Relaxed structures from a DFT study of interstitial H near the interface of Si3N4 on Si(111)

They can include metastable forms and reference structures, such as a clean host or a free molecule. Learned potentials proposed many of the starting structures, and made any amorphous part.

A periodic cell (H26N83Si172, charge +1), relaxed in HSE06:
281
Lattice="11.5491 0 0 0 13.3358 0 -0.9832 0.6514 26.3475" pbc="T T T"
Si 1.611 3.383 0.497
Si 7.436 6.494 0.451
Si 11.143 6.664 0.478
Si 3.616 6.905 0.572
Si 11.215 0.313 0.725
Si 5.283 3.584 0.699
Si 5.698 10.21 0.712
Si 3.498 0.182 0.77
Si 1.759 10.157 0.773
Si 9.304 10.236 0.93
Si 9.346 3.378 0.997
Si 7.492 0.185 1.143
Si 1.644 5.678 1.198
Si 11.279 8.971 1.29
Si 7.469 8.836 1.392
Si 5.45 5.746 1.524
Si 3.705 9.076 1.472
Si 1.572 12.412 1.498
Si 3.484 2.38 1.573
Si 7.261 2.473 1.609
Si 9.321 5.655 1.601
Si 5.47 12.403 1.551
Si 11.327 2.407 1.722
Si 9.43 12.419 1.804
Si 1.668 5.684 3.676
Si 11.316 9.008 3.739
Si 7.442 8.98 3.795
Si 3.625 9.052 3.834
Si 3.555 2.384 3.917
Si 7.382 2.418 3.946
Si 5.509 5.743 3.889
Si 9.349 5.707 3.938
Si 1.624 12.388 3.876
Si 5.484 12.409 3.892
Si 11.301 2.379 4.03
Si 9.421 12.39 4.084
Si 1.684 7.896 4.546
Si 3.565 4.615 4.638
Si 9.386 7.943 4.629
Si 7.418 11.245 4.603
Si 3.57 11.273 4.618
Si 1.666 1.256 4.748
Si 5.482 1.286 4.715
Si 7.413 4.622 4.718
Si 11.314 4.625 4.66
Si 5.52 7.949 4.678
Si 11.323 11.206 4.694
Si 9.325 1.304 4.753
Si 1.688 7.907 6.94
Si -0.259 4.605 7.025
Si 3.585 4.597 7.025
Si 9.374 7.939 6.992
Si 5.509 7.954 7.032
Si -0.238 11.268 7.033
Si 3.587 11.274 6.963
Si 7.408 11.275 6.978
Si 1.674 1.268 7.094
Si 5.509 1.286 7.064
Si 9.333 1.281 7.1
Si 7.438 4.614 7.061
Si 1.686 10.141 7.723
Si 9.346 10.173 7.716
Si -0.241 6.823 7.764
Si 3.599 6.805 7.804
Si 7.43 6.839 7.794
Si 5.494 10.183 7.802
Si -0.268 13.511 7.845
Si 3.606 13.469 7.804
Si 1.651 3.507 7.853
Si 5.526 3.51 7.866
Si 9.354 3.496 7.869
Si 7.401 13.485 7.87
Si 1.685 10.176 10.046
Si 9.346 10.177 10.038
Si -0.236 6.813 10.111
Si 7.411 6.827 10.142
Si 3.626 13.462 10.137
Si 1.643 3.515 10.23
Si 9.343 3.474 10.246
Si 3.622 6.781 10.173
Si 5.491 10.186 10.166
Si -0.259 13.549 10.216
Si 5.565 3.507 10.251
Si 7.395 13.479 10.263
Si -0.258 9.073 10.715
Si 3.608 2.357 10.837
Si 3.554 9.02 10.837
Si 7.441 9.063 10.839
Si 9.35 5.735 10.871
Si 1.688 12.392 10.879
Si 9.369 12.364 10.884
Si 1.679 5.751 11.013
Si -0.282 2.439 11.123
Si 5.545 5.721 11.109
Si 5.467 12.359 11.115
Si 7.442 2.344 11.165
Si -0.283 9.079 13.004
Si 3.606 2.357 13.135
Si 3.471 9.044 13.15
Si 9.349 5.804 13.19
Si 7.394 9.084 13.157
Si 9.379 12.345 13.206
Si 1.668 12.454 13.215
Si 1.773 5.803 13.401
Si 7.468 2.303 13.64
Si -0.297 2.573 13.558
Si 5.593 5.736 13.552
Si 5.394 12.321 13.55
Si 9.359 8.044 13.876
Si -0.203 11.253 13.887
Si 1.668 1.369 14.032
Si 5.43 8.093 13.998
Si 7.444 11.251 14.014
Si 3.643 4.484 14.092
Si 1.523 8.061 14.072
Si -0.259 5.034 14.198
Si 3.384 11.121 14.17
Si 9.534 1.065 14.292
Si 5.318 1.217 14.339
Si 7.63 4.651 14.335
H 7.625 11.054 15.484
N 9.671 8.218 15.595
N 5.385 8.702 15.619
N 0.145 11.221 15.625
N 1.964 1.451 15.737
N 3.54 3.881 15.696
H 7.115 2.135 15.801
N -0.552 5.872 15.81
N 1.031 8.431 15.792
N 3 10.452 15.811
N 9.842 13.582 15.852
N 8.088 4.798 16.029
H 9.37 9.116 15.96
N 4.788 1.238 16.07
H 6.144 8.366 16.205
Si 3.35 2.244 16.31
Si -0.428 7.614 16.303
Si 1.327 10.105 16.314
H 1.538 0.785 16.383
Si 9.71 5.012 16.629
Si 4.304 9.574 16.622
H -0.296 3.191 16.66
Si -0.587 12.398 16.654
N 7.174 2.237 16.812
N 10.282 3.398 16.852
Si 8.764 13.37 17.195
Si 7.113 3.933 17.261
Si 4.037 4.388 17.284
N 7.044 13.013 17.279
Si 5.95 1.153 17.375
N 5.641 4.599 17.52
H 3.241 7.628 17.511
H 8.175 7.899 17.533
H 3.524 12.426 17.572
H 2.011 5.436 17.672
N 5.225 10.57 17.68
N 9.668 11.914 17.662
N 0.649 13.053 17.725
N 3.669 8.506 17.791
N 3.265 2.872 17.894
N 2.949 5.527 18.043
N 10.841 8.16 18.041
N 0.998 10.399 18.019
Si 6.616 11.506 18.041
N 9.563 5.821 18.144
H 0.308 0.548 18.2
Si 9.651 2.72 18.28
N 9.397 1.045 18.431
Si 9.272 7.447 18.379
N 7.854 10.364 18.532
N 3.225 12.157 18.503
N 8.184 3.615 18.642
Si 1.559 11.936 18.696
H 10.078 5.394 18.904
N 5.14 1.432 19.018
Si 0.089 9.341 19.029
H 0.152 3.529 19.147
Si 9.244 11.223 19.131
Si 4.455 11.153 19.169
Si 4.446 8.38 19.296
N -0.588 2.9 19.426
N 6.136 8.118 19.382
H 7.34 1.093 19.546
Si 3.773 2.554 19.452
N 5.889 12.058 19.492
Si 3.091 5.575 19.749
Si 7.355 9.256 19.678
Si 8.7 0.675 19.937
H 1.637 1.774 19.924
N 8.483 7.782 19.988
N 10.348 10.164 20.002
Si 7.8 4.178 20.173
N 3.714 7.128 20.151
Si 5.592 13.582 20.167
N 4.072 4.159 20.278
N 6.619 5.417 20.3
N 4.126 9.813 20.262
N 8.598 12.335 20.307
N 1.182 8.999 20.353
N 1.523 11.964 20.435
N 2.449 1.973 20.501
N 1.537 6.108 20.542
Si 6.843 7.016 20.473
Si 2.209 7.689 20.823
H 9.102 7.878 20.795
N 9.293 4.527 20.939
Si 10.381 3.163 20.993
N 9.185 1.821 21.154
N 6.782 3.237 21.23
Si 5.517 4.412 21.221
N 7.225 9.936 21.219
Si 1.38 10.486 21.348
N 4.378 12.975 21.27
N 6.589 0.646 21.566
Si 2.779 12.513 21.608
Si 7.736 11.564 21.699
N 0.333 3.921 21.792
Si 10.208 10.129 21.768
Si 0.67 5.579 21.906
Si 7.623 1.962 21.967
Si 3.781 9.649 22.021
N 6.553 7.357 22.149
Si 2.081 1.953 22.209
N 2.748 10.934 22.334
N 2.726 8.268 22.374
Si 9.442 5.039 22.527
N -0.831 6.22 22.532
Si 6.621 8.98 22.544
N 0.156 10.471 22.499
N 9.123 11.193 22.592
Si 5.497 13.146 22.57
N 9.652 8.737 22.796
N 2.423 13.663 22.776
N 5.2 4.984 22.871
N 6.529 11.891 23.002
H 2.61 5.491 23.104
N 5.091 9.546 23.058
N 0.609 1.922 23.192
N 3.338 2.684 23.257
N 8.072 5.513 23.326
N 1.692 5.892 23.29
N 9.959 3.622 23.416
Si 6.472 6.11 23.386
Si 0.103 3.525 23.488
N 7.819 1.907 23.667
Si 10.483 7.473 23.669
Si 1.993 7.545 23.767
Si 8.91 9.968 23.794
Si 3.306 1.072 24.025
Si 4.404 3.848 24
N 4.971 13.909 24.016
N 7.3 9.55 24.082
Si 0.146 9.907 24.105
Si 5.945 10.656 24.062
N 0.442 8.216 24.161
Si 6.366 1.532 24.56
Si 9.127 2.674 24.586
Si 0.592 1.723 24.9
N 5.614 2.991 24.88
N 10.202 10.239 24.899
H 1.287 11.814 24.881
Si 8.361 5.699 25.007
H 3.93 7.909 24.974
N 9.691 6.874 25.141
H 2.205 10.518 25.128
N 0.645 3.49 25.163
H 6.304 3.665 25.208
N 6.743 6.45 25.152
N 2.957 7.706 25.175
N 1.24 10.844 25.21
H 4.933 12.245 25.21
H 3.279 5.493 25.331
N 2.148 0.953 25.378
N 10.361 1.469 25.351
N 3.872 4.677 25.39
H 10.159 11.141 25.354
N 5.042 11.242 25.368
N 8.543 4.035 25.599
H 7.674 13.328 25.602
H 8.152 11.266 25.835
N 7.078 0.767 25.862

A periodic cell (H26N83Si172, charge +1), relaxed in HSE06:
281
Lattice="11.5491 0 0 0 13.3358 0 -0.9832 0.6514 26.3475" pbc="T T T"
Si 7.436 6.502 0.448
Si 1.606 3.381 0.509
Si 11.145 6.678 0.461
Si 3.617 6.915 0.564
Si 11.195 0.311 0.749
Si 5.294 3.605 0.7
Si 1.781 10.158 0.66
Si 5.693 10.193 0.708
Si 3.489 0.158 0.864
Si 9.319 10.225 0.919
Si 9.341 3.393 1.001
Si 7.492 0.191 1.139
Si 1.644 5.685 1.186
Si 11.311 8.987 1.266
Si 7.477 8.841 1.391
Si 3.489 2.392 1.55
Si 5.448 5.763 1.531
Si 3.689 9.089 1.46
Si 1.54 12.374 1.51
Si 7.263 2.478 1.614
Si 9.327 5.668 1.594
Si 5.488 12.384 1.563
Si 11.317 2.41 1.725
Si 9.417 12.404 1.808
Si 1.672 5.683 3.667
Si 11.323 9.005 3.718
Si 3.636 9.047 3.819
Si 7.45 8.973 3.794
Si 3.562 2.37 3.906
Si 7.388 2.417 3.95
Si 5.515 5.743 3.891
Si 9.354 5.71 3.932
Si 1.623 12.386 3.882
Si 5.49 12.4 3.904
Si 11.305 2.379 4.033
Si 9.424 12.386 4.087
Si 1.691 7.897 4.537
Si 3.568 4.608 4.624
Si 9.398 7.944 4.626
Si 7.425 11.235 4.608
Si 3.571 11.263 4.616
Si 1.669 1.252 4.746
Si 5.489 1.28 4.714
Si 7.42 4.623 4.717
Si 11.318 4.627 4.656
Si 5.524 7.949 4.68
Si 11.325 11.196 4.692
Si 9.33 1.3 4.753
Si 1.694 7.902 6.931
Si -0.254 4.604 7.022
Si 3.589 4.59 7.015
Si 5.515 7.95 7.031
Si 9.38 7.936 6.989
Si -0.234 11.263 7.03
Si 3.591 11.27 6.96
Si 7.413 11.27 6.981
Si 1.68 1.267 7.092
Si 5.512 1.283 7.064
Si 9.338 1.278 7.1
Si 7.444 4.612 7.06
Si 1.689 10.135 7.719
Si 9.352 10.168 7.717
Si -0.235 6.821 7.761
Si 3.603 6.8 7.797
Si 7.436 6.837 7.793
Si 5.497 10.179 7.802
Si -0.262 13.507 7.841
Si 3.61 13.465 7.802
Si 1.655 3.505 7.851
Si 5.531 3.507 7.862
Si 9.36 3.494 7.867
Si 7.406 13.482 7.868
Si 1.69 10.172 10.042
Si 9.351 10.172 10.038
Si -0.23 6.81 10.108
Si 7.417 6.824 10.141
Si 3.631 13.458 10.135
Si 1.648 3.512 10.228
Si 5.57 3.504 10.248
Si 9.348 3.471 10.244
Si 3.627 6.776 10.167
Si 5.495 10.182 10.165
Si -0.254 13.545 10.212
Si 7.4 13.476 10.261
Si -0.253 9.069 10.714
Si 3.612 2.354 10.834
Si 3.558 9.015 10.834
Si 7.445 9.059 10.838
Si 9.356 5.732 10.869
Si 1.693 12.387 10.875
Si 9.374 12.361 10.881
Si 1.685 5.747 11.011
Si -0.277 2.435 11.12
Si 5.55 5.718 11.105
Si 5.471 12.356 11.113
Si 7.447 2.341 11.162
Si -0.277 9.076 13.002
Si 3.611 2.354 13.132
Si 3.476 9.04 13.147
Si 9.355 5.801 13.188
Si 7.399 9.08 13.156
Si 9.384 12.341 13.203
Si 1.672 12.45 13.211
Si 1.778 5.801 13.399
Si 5.598 5.733 13.549
Si 5.399 12.318 13.549
Si 7.473 2.3 13.637
Si -0.292 2.568 13.555
Si 9.365 8.042 13.875
Si -0.198 11.249 13.885
Si 1.673 1.364 14.028
Si 5.435 8.09 13.996
Si 7.449 11.248 14.012
Si 3.648 4.48 14.089
Si 1.528 8.058 14.071
Si -0.253 5.032 14.198
Si 3.388 11.117 14.167
Si 9.539 1.061 14.29
Si 5.323 1.215 14.336
Si 7.636 4.649 14.332
H 7.63 11.052 15.483
N 9.677 8.216 15.594
N 5.388 8.698 15.618
N 0.15 11.218 15.623
N 1.968 1.448 15.735
N 3.545 3.878 15.693
H 7.128 2.131 15.799
N -0.546 5.87 15.81
N 1.037 8.428 15.791
N 3.004 10.45 15.809
N 9.848 13.579 15.852
N 8.092 4.798 16.028
H 9.374 9.112 15.96
N 4.793 1.237 16.068
H 6.147 8.362 16.205
Si 3.353 2.241 16.307
Si -0.423 7.612 16.304
Si 1.332 10.103 16.312
H 1.543 0.78 16.38
Si 9.715 5.011 16.627
Si 4.308 9.572 16.62
H -0.294 3.186 16.65
Si -0.581 12.394 16.653
N 7.181 2.236 16.809
N 10.286 3.397 16.85
Si 8.771 13.365 17.194
Si 7.118 3.93 17.258
Si 4.041 4.386 17.281
N 7.051 13.012 17.276
Si 5.956 1.152 17.37
N 5.644 4.592 17.522
H 3.241 7.629 17.509
H 8.183 7.893 17.533
H 3.526 12.427 17.576
H 2.017 5.437 17.669
N 5.23 10.567 17.676
N 9.675 11.911 17.663
N 0.655 13.05 17.722
N 3.671 8.506 17.79
N 3.264 2.87 17.892
N 2.954 5.525 18.04
N 10.849 8.156 18.041
N 1.002 10.397 18.016
Si 6.622 11.504 18.038
N 9.57 5.819 18.145
H 0.314 0.545 18.197
Si 9.656 2.716 18.275
N 9.405 1.041 18.43
Si 9.279 7.446 18.383
N 7.86 10.364 18.529
N 3.228 12.153 18.505
N 8.191 3.613 18.639
Si 1.561 11.932 18.697
H 10.111 5.401 18.891
N 5.142 1.433 19.015
Si 0.096 9.338 19.031
H 0.151 3.54 19.141
Si 9.254 11.216 19.132
Si 4.459 11.148 19.166
Si 4.448 8.38 19.295
Si 3.775 2.553 19.449
N -0.578 2.898 19.422
N 6.139 8.116 19.373
H 7.349 1.093 19.539
N 5.891 12.059 19.486
Si 3.095 5.575 19.746
Si 7.357 9.255 19.673
Si 8.706 0.668 19.935
H 1.62 1.831 19.907
N 8.486 7.783 19.988
N 10.357 10.158 20.002
N 3.719 7.125 20.15
Si 7.808 4.18 20.168
Si 5.596 13.582 20.158
N 4.075 4.155 20.277
N 6.627 5.418 20.295
N 4.133 9.811 20.262
N 8.605 12.33 20.308
N 1.192 8.998 20.35
N 1.519 11.963 20.435
N 2.436 1.977 20.496
N 1.544 6.102 20.541
Si 6.846 7.019 20.468
Si 2.215 7.689 20.827
H 9.096 7.888 20.802
N 9.301 4.517 20.942
Si 10.385 3.155 20.987
N 9.192 1.816 21.154
N 6.786 3.238 21.22
Si 5.523 4.414 21.212
N 7.22 9.934 21.212
N 4.382 12.98 21.267
Si 1.376 10.483 21.361
N 6.596 0.648 21.554
Si 2.779 12.511 21.593
Si 7.758 11.546 21.701
N 0.362 3.898 21.796
Si 10.227 10.106 21.776
Si 0.679 5.574 21.904
Si 7.626 1.964 21.954
Si 3.781 9.649 22.024
N 6.543 7.357 22.142
Si 2.028 1.973 22.196
N 2.757 10.942 22.327
N 2.732 8.264 22.377
Si 9.442 5.045 22.526
N -0.822 6.207 22.524
Si 6.62 8.979 22.54
N 0.164 10.443 22.512
N 9.137 11.173 22.593
Si 5.52 13.131 22.55
N 9.629 8.706 22.761
N 2.422 13.684 22.757
N 5.2 4.983 22.865
N 6.549 11.888 23.001
H 2.612 5.49 23.114
N 5.093 9.552 23.059
N 0.564 1.904 23.194
N 3.296 2.711 23.282
N 8.067 5.513 23.319
N 1.69 5.881 23.294
N 9.967 3.645 23.437
Si 6.47 6.117 23.381
Si 0.109 3.535 23.493
N 7.815 1.927 23.657
Si 10.496 7.482 23.651
Si 1.979 7.548 23.772
Si 8.922 9.935 23.785
Si 3.363 1.099 23.934
Si 4.404 3.874 24.006
N 4.991 13.919 23.985
N 0.436 8.218 24.138
N 7.304 9.541 24.075
Si 5.957 10.654 24.063
Si 0.201 9.955 24.168
Si 6.374 1.542 24.551
Si 9.103 2.7 24.586
Si 0.474 1.718 24.889
N 5.592 2.982 24.879
N 10.191 10.196 24.902
Si 8.358 5.714 25.001
H 3.91 7.971 24.965
N 6.739 6.459 25.145
N 9.693 6.875 25.127
H 2.165 10.845 25.055
H 1.869 13.167 25.149
N 0.665 3.446 25.175
H 6.267 3.658 25.236
N 2.967 7.658 25.171
H 4.989 12.258 25.236
H 3.402 5.595 25.324
N 1.172 10.844 25.261
H 10.14 11.119 25.313
N 2.106 0.814 25.356
N 10.307 1.469 25.359
N 3.89 4.711 25.392
N 5.063 11.251 25.371
N 8.525 4.047 25.601
H 7.673 13.332 25.598
H 8.148 11.27 25.831
N 7.07 0.767 25.853

A periodic cell (H26N83Si172, net moment 1 μB), relaxed in HSE06:
281
Lattice="11.5491 0 0 0 13.3358 0 -0.9832 0.6514 26.3475" pbc="T T T"
Si 7.421 6.534 0.445
Si 1.591 3.342 0.51
Si 11.146 6.697 0.463
Si 3.602 6.941 0.571
Si 1.783 10.215 0.64
Si 11.108 0.353 0.738
Si 5.274 3.631 0.704
Si 5.709 10.221 0.714
Si 3.617 0.146 0.824
Si 9.324 10.242 0.921
Si 9.319 3.433 1.004
Si 7.481 0.211 1.148
Si 1.639 5.669 1.172
Si 11.326 9.014 1.258
Si 7.482 8.858 1.39
Si 1.555 12.473 1.392
Si 3.499 2.373 1.532
Si 5.439 5.788 1.531
Si 3.684 9.127 1.452
Si 7.252 2.501 1.627
Si 9.316 5.701 1.595
Si 11.288 2.431 1.732
Si 5.522 12.378 1.654
Si 9.392 12.42 1.82
Si 1.675 5.688 3.656
Si 11.332 9.02 3.711
Si 7.457 8.981 3.797
Si 3.641 9.065 3.813
Si 1.638 12.407 3.799
Si 3.57 2.372 3.889
Si 9.355 5.725 3.933
Si 5.515 5.754 3.891
Si 7.39 2.426 3.959
Si 11.302 2.387 4.035
Si 5.525 12.389 3.966
Si 9.428 12.392 4.096
Si 1.699 7.905 4.527
Si 3.571 4.608 4.615
Si 9.408 7.956 4.626
Si 7.449 11.229 4.649
Si 3.567 11.282 4.609
Si 1.675 1.252 4.725
Si 5.493 1.286 4.724
Si 7.422 4.635 4.719
Si 11.32 4.635 4.653
Si 5.526 7.96 4.677
Si 11.352 11.22 4.666
Si 9.331 1.307 4.76
Si 1.699 7.907 6.924
Si -0.25 4.61 7.018
Si 3.593 4.593 7.007
Si 9.388 7.942 6.989
Si 5.519 7.956 7.029
Si -0.221 11.272 7.011
Si 3.589 11.276 6.954
Si 7.429 11.265 7.008
Si 1.684 1.269 7.075
Si 5.517 1.289 7.07
Si 9.341 1.281 7.105
Si 7.448 4.619 7.061
Si 1.694 10.139 7.718
Si 9.373 10.171 7.724
Si 1.659 3.506 7.843
Si -0.228 6.825 7.761
Si 3.607 6.802 7.793
Si 7.441 6.844 7.793
Si 5.497 10.184 7.803
Si -0.255 13.511 7.837
Si 3.611 13.469 7.801
Si 5.534 3.513 7.864
Si 9.364 3.499 7.868
Si 7.41 13.485 7.875
Si 1.694 10.171 10.04
Si 9.365 10.171 10.042
Si -0.224 6.809 10.108
Si 7.421 6.825 10.141
Si 3.634 13.46 10.133
Si 1.652 3.511 10.222
Si 5.573 3.505 10.249
Si 9.352 3.472 10.244
Si 3.631 6.774 10.164
Si 5.497 10.182 10.165
Si -0.248 13.545 10.209
Si 7.404 13.476 10.265
Si -0.243 9.067 10.72
Si 3.615 2.355 10.837
Si 3.562 9.013 10.832
Si 7.451 9.061 10.835
Si 9.36 5.733 10.871
Si 1.698 12.387 10.876
Si 9.38 12.361 10.882
Si 1.689 5.744 11.012
Si -0.272 2.435 11.119
Si 5.553 5.716 11.108
Si 5.474 12.356 11.114
Si 7.451 2.342 11.165
Si -0.271 9.07 13.005
Si 3.612 2.351 13.136
Si 3.479 9.032 13.145
Si 9.357 5.798 13.19
Si 7.402 9.075 13.153
Si 9.39 12.337 13.203
Si 1.677 12.444 13.211
Si 1.78 5.794 13.402
Si 5.401 12.315 13.55
Si 7.476 2.296 13.64
Si -0.289 2.565 13.555
Si 5.6 5.723 13.552
Si 9.369 8.039 13.875
Si -0.192 11.244 13.885
Si 1.675 1.358 14.031
Si 5.438 8.078 13.991
Si 7.452 11.244 14.009
Si 3.647 4.473 14.103
Si 1.532 8.051 14.075
Si -0.253 5.027 14.202
Si 3.391 11.108 14.166
Si 9.544 1.057 14.291
Si 5.323 1.212 14.339
Si 7.641 4.643 14.339
H 7.636 11.045 15.478
N 9.681 8.212 15.592
N 5.385 8.674 15.615
N 0.159 11.213 15.621
N 1.967 1.438 15.737
N 3.538 3.87 15.706
H 7.134 2.119 15.801
N -0.546 5.863 15.814
N 1.039 8.419 15.792
N 3.007 10.437 15.804
N 9.857 13.575 15.848
N 8.098 4.788 16.033
H 9.374 9.104 15.964
N 4.791 1.233 16.068
H 6.134 8.326 16.207
Si 3.348 2.232 16.318
Si -0.422 7.605 16.308
Si 1.335 10.094 16.314
H 1.536 0.774 16.384
Si 9.721 5 16.639
Si 4.308 9.554 16.617
H -0.282 3.182 16.667
Si -0.574 12.388 16.651
N 7.182 2.226 16.811
N 10.297 3.389 16.864
Si 8.779 13.362 17.192
Si 7.12 3.919 17.263
Si 4.035 4.372 17.298
N 7.057 13.002 17.257
Si 5.955 1.143 17.371
N 5.643 4.579 17.518
H 3.232 7.617 17.512
H 8.196 7.879 17.53
N 9.678 11.9 17.649
H 3.527 12.398 17.556
H 2.009 5.412 17.678
N 5.234 10.55 17.661
N 0.66 13.042 17.723
N 3.668 8.492 17.787
N 3.252 2.856 17.904
N 10.854 8.145 18.04
N 1.006 10.389 18.015
Si 6.629 11.487 18.014
N 2.944 5.511 18.052
H 0.307 0.528 18.206
N 9.578 5.808 18.154
Si 9.666 2.709 18.293
N 9.423 1.032 18.429
Si 9.285 7.434 18.391
N 7.867 10.345 18.512
N 3.233 12.135 18.489
N 8.194 3.607 18.641
Si 1.568 11.924 18.698
H 10.076 5.373 18.92
N 5.131 1.422 19.004
Si 0.105 9.326 19.031
Si 9.26 11.201 19.119
H 0.16 3.525 19.176
Si 4.466 11.136 19.157
Si 4.442 8.367 19.296
N -0.584 2.899 19.45
N 6.135 8.104 19.361
H 7.357 1.085 19.469
Si 3.746 2.535 19.472
N 5.9 12.044 19.456
Si 7.354 9.243 19.662
Si 3.082 5.559 19.761
Si 8.694 0.66 19.927
H 1.614 1.767 19.953
N 8.482 7.772 19.987
N 10.363 10.144 19.991
N 3.708 7.113 20.148
Si 5.6 13.563 20.126
Si 7.798 4.171 20.17
N 4.065 4.144 20.279
N 6.618 5.411 20.302
N 1.2 8.986 20.348
N 4.14 9.802 20.257
N 8.614 12.316 20.287
N 1.53 11.96 20.433
N 2.421 1.97 20.536
Si 6.835 7.013 20.468
N 1.543 6.074 20.576
Si 2.209 7.671 20.842
H 9.085 7.884 20.807
Si 10.374 3.144 21.018
N 9.288 4.513 20.951
N 9.172 1.811 21.147
N 6.758 3.219 21.193
Si 5.51 4.405 21.218
N 7.222 9.927 21.198
N 4.401 12.953 21.24
Si 1.387 10.48 21.358
N 6.647 0.605 21.487
Si 2.794 12.517 21.604
Si 7.773 11.538 21.683
Si 10.238 10.092 21.766
Si 7.603 1.959 21.936
N 0.354 3.861 21.852
Si 0.687 5.538 21.953
Si 3.786 9.647 22.026
N 6.514 7.365 22.132
Si 2.003 1.943 22.267
N 2.764 10.938 22.322
N 2.739 8.262 22.381
Si 9.43 5.046 22.536
N -0.819 6.191 22.539
Si 6.616 8.986 22.536
N 0.172 10.428 22.503
Si 5.568 13.119 22.5
N 9.151 11.162 22.574
N 9.632 8.696 22.747
N 2.458 13.674 22.776
N 5.194 4.973 22.872
N 6.575 11.873 22.976
H 2.629 5.493 23.142
N 5.095 9.566 23.063
N 0.508 1.828 23.246
N 3.284 2.703 23.301
N 8.057 5.553 23.314
N 1.707 5.884 23.321
N 9.92 3.636 23.436
Si 6.447 6.128 23.378
Si 0.059 3.452 23.54
N 7.744 1.981 23.631
Si 10.496 7.476 23.65
Si 1.984 7.55 23.781
Si 8.928 9.929 23.771
N 5.076 0.615 23.873
Si 3.443 1.073 23.955
Si 4.372 3.869 24.021
N 0.434 8.211 24.133
N 7.31 9.542 24.066
Si 5.971 10.669 24.062
Si 0.205 9.947 24.162
Si 6.351 1.559 24.542
Si 8.993 2.756 24.593
N 5.534 2.973 24.927
N 10.192 10.192 24.891
Si 0.24 1.595 24.971
Si 8.327 5.767 24.998
H 3.901 8.025 24.98
H 2.159 10.896 25.02
N 6.712 6.509 25.133
N 9.677 6.905 25.13
N 0.56 3.381 25.209
N 2.968 7.682 25.18
H 4.988 12.282 25.231
H 2.144 13.141 25.168
H 6.194 3.648 25.309
H 3.424 5.645 25.32
N 1.177 10.817 25.25
H 10.145 11.122 25.289
N 2.64 0.661 25.416
N 10.032 1.538 25.37
N 3.879 4.744 25.396
N 5.093 11.279 25.377
N 8.452 4.114 25.602
H 7.691 13.4 25.611
H 8.155 11.285 25.833
N 7.023 0.782 25.855
